When Cu₃TiO₄ (space group P2/m) is calculated with derived from Berry phases for the Born charges (r2SCAN+U), the largest principal Born charge of Ti is 7.59 e.

We ran derived from Berry phases for the Born charges (r2SCAN+U) on CrTi₂O₅ (space group P1̄) and found that its largest principal Born charge of Ti is 5.39 e.

When Fe7Ti5O18 (space group P1) is calculated with derived from Berry phases for the Born charges (r2SCAN+U), the largest principal Born charge of Ti is 6.44 e.